Computed values

interstitial H near the interface of HfSiO4 on Si(001), 0.1 Å into the Si from interface 2, the lower (001) face of Si against HfSiO4, bonded to 1 O at charge +1, bonded to 1 Si at charge -1; HSE06 hybrid DFT (remark: one site in one model; its rebonding leaves an atom further out short of a bond); net spin magnetic moment in charge state 0 1 μB; shortest bond length of the H atom, to Si, charge state 0 1.506 Å; Q(H) from IAO analysis, charge state 0 -0.09 e; largest atomic Hirshfeld spin population, on Si, charge state 0 0.47 μB
a-InGaZnO4 (cooling rate 3 K/ps), O atom (neighbours In at 2.09 Å (which has 6 O), In at 2.10 Å (5 O), In at 2.11 Å (6 O)), non-defective cell, melt-quench realization 8, spectrum broadened by 1 eV, photon energies calibrated using the experimental ZnO peak; r2SCAN with half a core hole (remark: such values missed their lab check; a learned potential made the glass); rising-edge energy at 0.25 Mb in the O K-edge absorption spectrum 531.38 eV; spectral centroid E_c of the oxygen K-edge absorption in the range 528 to 548 eV 538.32 eV; O K-edge XAS peak position (1st of 3 peaks) 533.2 eV; O K-edge absorption peak energy (2nd of 3 peaks) 538.7 eV; O K-edge XAS peak energy E_peak (3rd of 3) 544.5 eV
In-Ga-Zn oxide (amorphous, 4:1:1 metal atomic ratio), O atom (bonded to 3 In and 1 Zn; 2.83 Å from the defect) at an O vacancy (charge 0; the missing O was bonded to 2 In, 1 Ga and 1 Zn; nearest metals Zn at 1.7 Å, Ga at 1.7 Å, In at 2.4 Å, In at 2.4 Å and Ga at 3.3 Å); r2SCAN meta-GGA (remark: such values missed their lab check; a learned potential made the glass); ¹⁷O C_Q 4.14 MHz; electric field gradient asymmetry parameter 0.24
third transition state in the aqueous cleavage of the Si-Si bond of SiH(NH2)2-SiH3 (a cluster model of silicon-rich nitride) by F⁻, 3 further explicit waters, etchant at 1 mol/L, associative path; at this point: H transfer; ωB97M-V/SMD//B3LYP-D4; IAO charge on the central Si atom 1.63 e; IAO-derived partial atomic charge on the Si being displaced 0.04 e
α-PbO2-type (TiO2)_16 cell with P occupying 3 and Li occupying 1 of the Ti positions, space group P1, fully optimized lattice, most stable atomic arrangement found; HSE06 on r2SCAN+rVV10 geometries (remark: not checked against measurements; the α-PbO2-type cell is partly reconstructed; the α-PbO2-type cell's phonons weren't tested); computed bandgap 4.27 eV
inward transport of atomic nitrogen at the TaSi2 (10-12) facet terminated by silicon, N_ads → N_sub for the weakest-bound of 5 adatoms per cell (4.9 atoms nm⁻²), minimum-energy sites, subsurface site taken within the first 2.15 Å, coadsorbates staying on the surface; BEEF-vdW on rescaled rev-vdW-DF2 geometries (remark: not checked against measurements); zero-point-exclusive overall barrier height 0.94 eV
outward diffusion of hydrogen at the Ni-terminated δ-Ni2Si(100) surface, axes b < a < c, the most weakly bound atom of an adsorbed layer of 9.6 H atoms/nm² (5 per cell), with the others left on the surface, from its most stable site up to 2.15 Å deep to that on the surface, no tunneling; RPBE + harmonic transition-state theory on rescaled rev-vdW-DF2 geometries and vibrations (remark: not checked against measurements); log10 of the rate coefficient in 1/s at 200 °C 8.9; log10 of the rate coefficient in 1/s at 300 °C 9.6; log10 of the rate coefficient in 1/s at 400 °C 10.1
platinum dialuminide (PtAl2) [Fm-3m, #225], O_i migration; RPBE + harmonic transition-state theory on rescaled r2SCAN geometries and vibrations (remark: not checked against measurements; the lowest interstitial has a host atom off its site, which may take a high barrier to reach; in the undisturbed crystal it would dissolve less, bind to vacancies more strongly and perhaps move faster; reaching this path from the most stable site may cost more); base-10 logarithm of the diffusivity D (m²/s) at 100 °C -16.7; base-10 logarithm of the diffusivity D (m²/s) at 400 °C -12.6; base-10 logarithm of the diffusivity D (m²/s) at 800 °C -10.8; effective activation energy of diffusivity, −k_B d(ln D)/d(1/T), at 400 °C 0.66 eV; base-10 logarithm of the Arrhenius prefactor for diffusion in m²/s at 400 °C -7.7
polar orthorhombic (Pca21) ZrO2 with Mg on 6.25% of the cation sites and Nb on 12.5% of the cation sites, stress-free, one quasi-random Zr26Nb4Mg2O64 cell, uniform polarization reversal with oxygen crossing the cation planes, through Pbcm; r2SCAN+rVV10; V‡ per cation site 32.66 Å3; computed bandgap (at the transition state) 3.03 eV
interstitial O at the Σ11 (113)[1-10] symmetric tilt grain boundary in fluorite NiSi2, one solute atom per 0.72 nm²; RPBE (remark: not checked against measurements; it's nearly two separate defects in one place; the fracture surfaces are metastable; the cut leaves faces that lie above the crystal's plain ones); Rice-Wang change in work of separation per solute atom, solute left in its as-cleaved position (negative if embrittling) 0.83 eV
aqueous Ti-O scission with H2PO4⁻ as the etching species (Ti(OH)3-OTi(OH)3 cluster for TiO2), 3 additional explicit waters, etchant concentration 1 mol L⁻¹, via initial coordination of the entering ligand to the metal, not the lowest route located; LC-ωPBE-D3(BJ)/SMD//B3LYP-D4 (remark: this method missed its lab check; the metal has fewer neighbors than in many solids, so may react far more easily than its film; the metal may hold too few waters; ωB97M-V's barriers on metals are below measured ones; forms with a further bridge, which can be much lower, were left out); Gibbs energy of activation at 25 °C taken as the largest increase from the reactants or any preceding minimum 51.3 kJ/mol
α-Al2O3 [R-3c], Ta on Al's site, charge -3, spin 1/2, about C1 symmetry, nucleus: Al with 6 O at 1.86 to 2.07 Å, 3.59 Å from the atom with the most spin; PBEsol on HSE06 geometries (remark: this charge is never the stable one); e²qQ/h of ²⁷Al 4.37 MHz; spin density integrated over the atom's Voronoi cell 0.003 electrons
gaseous GaMe3(C2H4), name: (ethylene)trimethylgallium; G0W0@ωB97X-D3(BJ)//ωB97X-D3(BJ) (remark: not checked against measurements); ionisation energy of occupied level 8, counted from the highest, degenerate levels grouped 21.3 eV; ionisation energy of occupied level 9, counted from the highest, degenerate levels grouped 21.7 eV; ionisation energy of occupied level 10, counted from the highest, degenerate levels grouped 24.8 eV; ionisation energy of occupied level 11, counted from the highest, degenerate levels grouped 25.3 eV
Si(CF3)(OH)2-OSiH3 + HF Si-O bond-cleavage step in water, on a cluster model of a low-κ film or silane monolayer, 3 added explicit waters, c(etchant) = 1 mol/L, along the associative path; PBE0-D3(BJ)/SMD//B3LYP-D4 (remark: this method missed its lab check; the change with temperature is unreliable); log10 of the reaction rate per bond in 1/s from the Eyring equation at 80 °C with 1 M etchant 6.5
gaseous Al(OEt)2, name: diethoxoaluminium; G0W0@ωB97X-D3(BJ)//ωB97X-D3(BJ) (remark: not checked against measurements); ionisation energy of occupied level 13, counted from the highest, degenerate levels grouped 20.4 eV; ionisation energy of occupied level 14, counted from the highest, degenerate levels grouped 23.9 eV; ionisation energy of occupied level 15, counted from the highest, degenerate levels grouped 30.3 eV
α-Ga2O3 (R-3c) with H at 2.08% of the O positions and a dopant density of 1.3 × 10²¹ /cm³, periodic dopants in the neutral charge state, lattice vectors of the r2SCAN-relaxed undoped host, spin-orbit effects omitted; HSE06 on r2SCAN geometries (remark: this method missed its lab check; the Fermi level is uncertain); Fermi level position above the VBM 5.665 eV
undercoordinated Si atom with three O neighbours near the interface of 4H-SiC/SiO2 on the polar faces of the 4H-SiC, 4.6 Å into the amorphous SiO2 from interface 1, the Si face, (0001), of 4H-SiC against SiO2, total charge 0, reaction: Si• + HF → Si-F + H; r2SCAN meta-GGA (remark: one path at one site in one model; an end point may not be fully relaxed; not checked against measurements); ΔE(∞), reactants and products each at infinite separation -1.04 eV
the reaction SiH2I2* → SiH2I* + I* on Si-terminated Mo3Si(110) precovered with 8.9 Cl per nm², 1.35 nm² cell; RPBE//rev-vdW-DF2 (remark: the layer rearranges into a higher form than its reference, and a lower one may exist); reverse activation barrier from the separately adsorbed products 1.28 eV; E_TS − E(gas-phase reactant) 4.58 eV
rhodium silicide (RhSi) [Pnma, #62], W in an interstitial position; r2SCAN meta-GGA (remark: not checked against measurements; it pushes an atom of Rh off its site); E_sol(W) vs. bulk W 4.75 eV
near-interface H interstitial in Si2N2O/Si(001), site in a-Si2N2O at 0.4 Å from interface no. 2, coordinated by 1 N in the +1 state and by 1 N in the -1 state; HISS (remark: one site in one model; a metastable level in HSE06; the H stays a proton, with its electrons on the stack's own atoms; the same calculation in HSE06 missed its lab check); trap energy E_T − E_V for the 0/-1 transition, referenced to the Si valence band 1.26 eV
AlN(0001), with three F for every four top Al atoms, surface F atom (bonded to Al; 0.1 Å below the adsorbate-free surface's top heavy atom; one of 2 alike) beside intact adsorbed HF, coverage 1.00 per nm²; r2SCAN+rVV10 (remark: the slab has an unscreened polarization field; partly dissociated, with a bond stretched by over 18%; a bond of the surface opens); internuclear distance of the fluorine-aluminum bond 1.67 Å
free-standing fluorite (Fm-3m) CeO2(111) slab with 5 cation layers, bare slab subjected to a biaxial strain of +2%; one-shot HSE06 on r2SCAN+rVV10 orbitals and geometries (remark: not checked against measurements; one-shot gaps come out too wide in this compound; the k-mesh can miss a band edge); mean of the top- and bottom-surface EAs 2.62 eV; computed bandgap (counting any surface states) 4.33 eV
Ta(CH3)2(NH2)Cl2* dissociation into Ta(CH3)2Cl2* + NH2* on the nitrogen-terminated (10-11) surface of ε-TaN; harmonic transition-state theory on r2SCAN+rVV10//rev-vdW-DF2 (remark: the same calculation in rev-vdW-DF2 missed its lab check on barriers); 300 °C reverse rate constant per site at unit coverages, log10(k/s⁻¹) 3.5
GaAs [F-43m], ordered alloy with N on 1 of 8 As sites, neutral Ga8As7N cell of symmetry F-43m, in tension along [111], other stresses relaxed; r2SCAN meta-GGA (remark: on a k-mesh that may miss the band edges); computed HOMO–LUMO gap under 6.2% tensile strain (zero if the dopant introduces carriers) 0.00 eV